With WC, we obtain for NbMoSi [Pnma, no. 62] (remark: doubtful: it includes the strain energy of another functional's geometry) an E_f of -0.52 eV atom⁻¹.
Calculations on Ba₂MgBi₂ [Ibam, no. 72] with r²SCAN yield an E_f of -1.03 eV atom⁻¹.
With r²SCAN, we obtain for RhAgTe₄ [P2/m, no. 10] an E_f of -0.24 eV atom⁻¹.
Calculations on HfSiSe₄ [I4₁/a, no. 88] with r²SCAN yield an E_f of -0.76 eV atom⁻¹.